According to r2SCAN, Nb4NiRh4 (I4/mmm) has a bare plasma frequency ω_pl of 3.29 eV, an rms electron group velocity at E_F of 2.50 ×10⁵ m/s, a product of electrical resistivity ρ and carrier mean free path λ of 12.7 ×10⁻¹⁶ Ω m², a lowest free-carrier plasma energy of 3.16 eV, a maximum plasma frequency of 3.55 eV and a product of resistivity and electron mean free path along the most favourable axis of 11.3 ×10⁻¹⁶ Ω m².
According to r2SCAN, CsCl-type VFe has a bare plasma frequency ω_pl of 5.72 eV, an rms electron group velocity at E_F of 4.30 ×10⁵ m/s, a product of electrical resistivity ρ and carrier mean free path λ of 6.80 ×10⁻¹⁶ Ω m² and a spin polarisation of the current of 21 %.